Calculated properties

Ca4NiO6 (R-3c) was studied in SCAN+rVV10, where its calculated energy gap equals 1.81 eV.
hexagonal WC (P-6m2) (+2.4% uniaxial strain along [1-100]) was studied in HSE06, where its calculated energy gap equals 0.00 eV. Experiment gives unstrained WC (P-6m2) a band gap of 0 eV (a metal, no gap).
Within HSE06, RhLa3S2 (I4/mmm) is found to have a calculated energy gap of 0.00 eV.
Within r²SCAN, CrNb2TaN4 (R3m) is found to have a calculated energy gap of 0.00 eV.
Within r²SCAN, Rh5Hf (Cmmm) is found to have a calculated energy gap of 0.00 eV.
Within r2SCAN+rVV10, NiPdFe (P-6m2) is found to have a calculated energy gap of 0.00 eV.
HfTiGe (P-62m) (+2% uniaxial strain along [11-20], other dimensions held) was studied in GGA-PBEsol, where its calculated energy gap equals 0.00 eV.
Within HSE06, chalcopyrite AlAgSe2 (I-42d) is found to have a calculated energy gap of 2.33 eV. When AlAgSe2 (I-42d) is measured, the band gap is 2.55 eV (chalcopyrite).